Calculated properties

Calculations on an O atom (bonded to 1 In and 3 Zn; 3.08 Å from the defect) at interstitial H (charge +1; as a hydroxyl; nearest metals Zn at 2.4 Å, Zn at 2.4 Å, In at 2.6 Å, Zn at 2.8 Å and Zn at 2.9 Å) in a-InGaZnO (In:Ga:Zn = 3:1:1) with LAK on r2SCAN geometries (remark: such values missed their lab check; a learned potential made the glass) yield a nuclear quadrupole coupling constant C_Q of ¹⁷O of 1.92 MHz.
With r2SCAN, we obtain for the Σ3 [1-10] (55-1)/(117) asymmetrical tilt grain boundary in diamond-structure silicon (remark: not checked against measurements; may depend on the cell's size) a grain boundary energy per unit area of 0.538 J/m2 and a V_exc/A of 0.07 Å.
With r2SCAN, we obtain for TaN (tantalum nitride) (space group P-6m2) (WC structure, sheared on (0001) along [1-100] with a constant superimposed hydrostatic tensile stress of 2 GPa, otherwise relaxed, stress and strain measured from the prestressed state) a minimum Ta–N distance at maximum stress among atoms that are neighbors in the unstrained crystal of 2.12 Å and a max. Ta-N interatomic distance at max. stress (zero-strain neighbor list) of 2.54 Å.
Calculations on gaseous Nb(NtBu)Cl (name: (tert-butylimido)chloroniobium) with ωB97M-V//ωB97X-D3(BJ) yield a Nb 4d component of the MO emptied upon vertical ionization of 86 %, a Cl 3p component of the MO emptied upon vertical ionization of 7 %, a fraction of the orbital vacated by vertical ionization not spanned by the occupied free-atom shells of 5 % and an RMS radius of the vertically ionized orbital of 1.4 Å.
Calculations on Pca2₁ Hf₀.₅Zr₀.₅O₂ with 3.12% Be on cation sites, compensated by vacancies on 1.56% of O sites ((001) epitaxial film, 0% biaxial strain, alloy modeled by one Zr₁₆Hf₁₅BeO₆₃ SQS) with HSE06 on r2SCAN+rVV10 geometries (remark: not checked against measurements) yield a computed bandgap energy (counting any defect levels) of 5.44 eV.
Calculations on Pca2₁ Hf₀.₅Zr₀.₅O₂ with La on 6.25% and P on 6.25% of the cation sites (zero pressure, one Hf₁₄Zr₁₄La₂P₂O₆₄ SQS) with r2SCAN+rVV10 (remark: the polar phase is strongly distorted; a more distorted form of the stress-free polar phase is lower; linear only in small fields) yield an ε_r^S (static, mean) of 38.5, a low-frequency dielectric constant along [100], the long axis, at constant strain of 22.2, a constant-strain static dielectric constant, b-axis component of 33.2 and an ε_33^S (static, polar axis c) of 60.2.
With r2SCAN+rVV10, we obtain for aluminum (111) surface, bare before adsorption, with 14.5 × 10¹⁴ Cl atoms/cm² adsorbed (cell area 0.83 nm²) (remark: a rebuilt layer, which a real surface needn't reach) an average Bader charge, before surface modification, on surface Al atoms that receive 1 added Cl of 0.01 e, a mean Bader charge of surface Al bonded to 1 added Cl, after modification of 0.33 e, an avg. Al-Al back bond length, surface before modification, intact bonds, surface Al with 1 added Cl of 2.836 Å and a mean Al–Al back-bond length after modification, intact back bonds of surface Al bonded to 1 added Cl of 2.805 Å.
Calculations on the gas-phase ion-pair formation e⁻ + Si(OMe)3(OEt) → Si(OMe)2(OEt)⁺ + OCH3⁻ + e⁻ with B2GP-PLYP-D3(BJ)//ωB97X-D3(BJ) (remark: not checked against measurements) yield a thermodynamic threshold energy at 0 K of 9.70 eV.
With r2SCAN+rVV10, we obtain for a C atom (in C2H5; bonded to 2 H and C, and to 3 Ru of the surface; one of 2 alike) of the adsorbed product of the step ZnEt* → Zn* + Et* (earlier: ZnEt2 dissociates at its bond to Et) on clean Ru(0001) (adsorbed at an areal density of 0.99/nm²) (remark: the product may have lower forms) an interatomic distance between bonded C and H atoms of 1.15 Å, a d(C–C) of 1.54 Å, a shortest C–Ru bond length to the surface of 2.17 Å, a distance from C to the farthest surface Ru atom bonded to it of 2.38 Å and a perpendicular height above the outermost heavy atom of the adsorbate-free substrate of 1.8 Å.
Calculations on one Pt atom on free-standing graphene with a V_1 defect (single C vacancy) with RPBE on r2SCAN+rVV10 geometries (remark: the same calculation in r2SCAN+rVV10 missed its lab check) yield an E_ads at the most favorable site, referenced to the isolated atom, positive for binding of 6.43 eV, an energy of the transition state for crossing the sheet, with the free atom as zero of -3.08 eV, an energy at the most stable site relative to an adatom on the pristine sheet of -5.34 eV and a transition-state energy for passing through the sheet, relative to an adatom on the pristine sheet of -1.99 eV.
With scalar-relativistic r2SCAN, we obtain for an isolated Mg⁰–Zr⁰ atom pair (lowest state found, V(r)/(Z_1Z_2e²/4πε_0r)) (remark: not checked against measurements) a V(r)/[Z₁Z₂e²/(4πε₀r)] at a separation of 0.2 Å of 0.262, a V(r)/[Z₁Z₂e²/(4πε₀r)] at a separation of 0.25 Å of 0.203, a V(r)/[Z₁Z₂e²/(4πε₀r)] at a separation of 0.3 Å of 0.159, a V(r)/[Z₁Z₂e²/(4πε₀r)] at a separation of 0.35 Å of 0.127, a V(r)/[Z₁Z₂e²/(4πε₀r)] at a separation of 0.4 Å of 0.104 and a V(r)/[Z₁Z₂e²/(4πε₀r)] at a separation of 0.45 Å of 0.0861.
Calculations on the elementary step *Ta(N(CH₃)₂)4 → *Ta(N(CH₃)₂)3 + *N(CH₃)₂ over the Al-terminated Al₃Ta (110) facet with rev-vdW-DF2 (remark: this method missed its lab check; the barrier may be too low, as DFT didn't follow the whole path) yield an E_TS − E_IS, with the adsorbed reactant as initial state of 0.56 eV.
Calculations on the band of the O-H stretch of weakly hydrogen-bonded OH bonded to Si (2 modes per cell) at the reacting site before the step Mo(CO)6 → Mo(CO)5* + CO on α-cristobalite SiO2(101) with 4.9 single silanols per nm² (1.6 nm² cell) with rev-vdW-DF2 (remark: such values missed their lab check in r2SCAN+rVV10) yield an intensity-weighted harmonic frequency ΣI_iω_i/ΣI_i of 3539 cm⁻¹.
Calculations on an O atom (bonded to 1 In, 1 Ga and 1 Zn; to 2 In, 1 Ga and 1 Zn without the defect; 1.84 Å from the defect) at interstitial H (charge -1; as a hydroxyl; nearest metals Zn at 2.3 Å, Ga at 2.3 Å, In at 2.5 Å, Ga at 2.8 Å and In at 2.8 Å) in a-InGaZnO₄ obtained at a quenching rate of 3 K ps⁻¹ with r2SCAN (remark: such values missed their lab check; a learned potential made the glass; it may ionize in a larger cell; metals trap two of the electrons, and in HSE06 such forms are almost never as stable as charge +1) yield a nuclear quadrupole coupling constant C_Q of ¹⁷O of 3.45 MHz and a quadrupolar asymmetry parameter η_Q of 0.46.
Calculations on the gas-phase oxidative-addition pathway from RhCl(CO)₂ + Si₂H₆ to Rh(SiH₃)₂Cl(CO)₂ with PW6B95-D3(BJ)//ωB97X-D3(BJ) (remark: the same calculation in ωB97M-V missed its lab check on activation energies) yield an enthalpy of the singlet transition state relative to the separated reactants at 298 K of -75.2 kJ mol⁻¹.
With HSE06, we obtain for a La-on-Hf substitution (La_Hf) in monoclinic hafnium oxide (M_tot = 1 μ_B at q = 0, M_tot = 0 μ_B at q = -1) (remark: the host also self-traps holes; from an extrapolated curve; such barriers missed their lab check, and real ones can be far lower) a classical barrier for hole capture at charge state -1 (configuration-coordinate diagram) of 0.03 eV and a Marcus activation energy for hole capture by the defect in charge state -1 of 0.06 eV.
Calculations on the aqueous cleavage of the Si-C bond of Si(OH)2F-CH2SiH3 (a cluster model of SiC or SiCO) by F⁻ (3 further explicit waters, etchant at 1 mol/L, associative path) with PBE0-D3(BJ)/SMD//B3LYP-D4 (remark: this method missed its lab check) yield a G_rel of the reactant complex (RC) at 25 °C, with the infinitely separated reactants set to zero of 11.3 kJ mol⁻¹, a Gibbs free energy of the first transition state (Si-F bond formation) relative to the separated reactants at 25 °C of 40.0 kJ mol⁻¹, a G(adduct intermediate) − G(separated reactants) at 25 °C of 23.1 kJ mol⁻¹, a ΔG_TS2 relative to the free reactants (Si-C breaking with H transfer, T = 25 °C) of 142.0 kJ mol⁻¹ and a ΔG of the product complex vs. separated reactants (25 °C) of -65.9 kJ mol⁻¹.
With PBEsol, we obtain for antipolar orthorhombic (Pbca) ZrO2 with Co on 9.38% of the cation sites and compensating vacancies on 4.69% of the O sites (stress-free, one quasi-random Zr29Co3O61 cell) (remark: not checked against measurements; a structure wasn't relaxed in its final electronic state) an energy relative to the polar orthorhombic Pca2_1 phase of -17.5 meV per formula unit.
Calculations on an O atom (neighbours In at 2.04 Å (which has 6 O), In at 2.08 Å (6 O), In at 2.19 Å (6 O)) in a-InGaZnO (In:Ga:Zn = 3:1:2) (undefected host, quenched structure no. 7) with r2SCAN (remark: not checked against measurements; a learned potential made the glass) yield an O 1s binding energy shift in the initial-state approximation, relative to the O mean in the pristine film of -0.34 eV.
With HSE06 on r2SCAN geometries, we obtain for interstitial H (charge 0; as H on metal; nearest metals Zn at 1.7 Å, Zn at 1.7 Å, Zn at 3.3 Å, Ga at 3.4 Å and In at 3.5 Å) in a-InGaZnO (In:Ga:Zn = 1:1:4) (remark: not checked against measurements; a learned potential made the glass; the structure isn't a minimum in HSE06; this form is never the stable one in HSE06) a standard deviation of the full EPR spectrum due to In, Ga and H hyperfine splittings of 13.7 mT, a square root of the second central moment of the full EPR spectrum due to In, Ga and H hyperfine interactions without the nucleus contributing most of 8.6 mT and a fractional spin participation ratio in a supercell of approximately 160 atoms of 0.050.
Calculations on an adsorbed iridium cluster of 4 atoms on clean ZrN(100) (most stable cluster geometry obtained, surface reaction not included) with RPBE (remark: the same calculation in r2SCAN+rVV10 missed its lab check; the program warned about an electronic state) yield a binding energy per atom relative to isolated adatoms (positive = bound) of 0.69 eV, a reaction energy for cluster(N) → cluster(N−1) + isolated adatom, all adsorbed of 1.08 eV, a per-atom energy with the bulk metal as zero of 1.01 eV, an E_bind per atom, free-atom reference (positive = stable) of 5.52 eV and an E_2 + E_2 − E_N (adsorbed clusters, N the total number of atoms) of 1.64 eV.
Calculations on BaZnPb (space group P6₃/mmc) (cell and coordinates from the r²SCAN meta-GGA) with r2SCAN yield a ρ₀λ product along a (constant mean free path approximation) of 100 ×10⁻¹⁶ Ω m², a ρ₀λ product along c (constant mean free path approximation) of 252 ×10⁻¹⁶ Ω m² and a resistivity × mean free path (constant MFP, based on direction-averaged conductivity) of 125 ×10⁻¹⁶ Ω m².
Calculations on interstitial W in zinc-blende GaSb (space group F-43m) with HSE06 (remark: an unsure finite-size correction; a lower state may be missing; spin-orbit coupling matters here, and is left out; less sure for a partly filled d or f shell; a charge may not be stable; this method missed its lab check) yield a (2+/1+) charge transition level above the VBM of 0.10 eV and a (2+/1+) charge transition level below the CBM of 0.78 eV.
With HSE06 on r2SCAN+rVV10 geometries, we obtain for an anatase cell of 8 TiO₂ units with 3 of its titanium atoms replaced by cerium (disorder modeled by one quasirandom supercell at zero stress) (remark: the same calculation in r2SCAN+rVV10 missed its lab check; the anatase cell is probably only metastable; the anatase cell is partly reconstructed; functionals give different forms of the anatase cell; these methods wrongly put other TiO2 phases below rutile) an energy relative to rutile of -156.4 meV per formula unit.